Simulation summary

| Formula | Space group | Theory | Remark | Result |
|---|---|---|---|---|
| MgMnIr4Ga2 | P4/mmm | r²SCAN + spin-orbit coupling | - | magnetic anisotropy constant 5.62 MJ/m³; magnetic anisotropy energy 3.9 meV per magnetic atom |
| potassium technetium fluoride K2TcF6 | #136 | hybrid DFT (HSE06) | - | computed least direct gap 5.90 eV |
| sodium indium ruthenium oxide Na4In3RuO8 | #166 | DFT (r2SCAN) | - | electron density of states mass 0.50 m_e; effective density of conduction states at 300 K 9e+18 per cm³; distance to the next conduction band of its spin 0.86 eV; distance to the conduction bottom of the other spin 0.58 eV; hole mass 4.7 m_e; hole density of states mass 6.2 m_e |
| Sc-Ir-Ag compound Sc3IrAg2 | #65 | DFT (r2SCAN) | - | interband ε2 (0.5 eV) 85; interband ε2 (0.75 eV) 32; interband ε2 (1 eV) 16; interband ε2 (1.25 eV) 14; interband ε2 (1.5 eV) 12; interband ε2 (2 eV) 8.6 |
| YAu2Ga3 | C2/m | DFT (r2SCAN) | - | states at Fermi level with spin-orbit coupling 0.34 per eV per atom |
| Co-Ir compound CoIr | #123 | DFT (r2SCAN) | - | colour CIELAB (L*) 90; colour CIELAB (a*) -1; colour CIELAB (b*) 1; colour CIELAB (C*) 2 |
| chromium titanium oxide Cr2TiO5 | #63 | r²SCAN+U | - | net magnetic moment 0.75 μB/atom |
| Ti-V-Co compound TiVCo2 | #123 | DFT (r2SCAN) | - | unscreened plasma energy of free electrons 3.69 eV; least unscreened plasma energy over polarisations 3.64 eV; lowest plasmon 16.04 eV; sunlight absorbed by an opaque piece 46 %; daylight through a 10 nm film 17 %; width of hyperbolic range 0.00 eV |
| Na2Mn2TiS6 | C2/m | DFT (r2SCAN) | - | energy above hull 1 meV/atom; cohesive energy 4.06 eV/atom; density 2.99 g/cm³ |
| nickel chromium oxide NiCrO3 | #2 | hybrid DFT (HSE06) | - | computed least direct gap 2.08 eV |
| Pr3Si2O7Cl3 | P21 | r²SCAN shifted to the HSE06 gap | 4f levels left out | onset of direct absorption at 1 per μm 6.47 eV; computed onset above band gap 0.13 eV; onset of direct absorption at 10 per μm 6.86 eV; direct absorption at 589 nm 0.00 per μm; efficiency of an ideal solar cell 0.5 μm thick by direct absorption 0.0 % |
| RaClF | #129 | r²SCAN+rVV10 | - | energy above hull 0.0 meV/atom; cohesive energy 4.91 eV/atom; density 6.23 g/cm³; formation energy with spin-orbit coupling -3.619 eV/atom |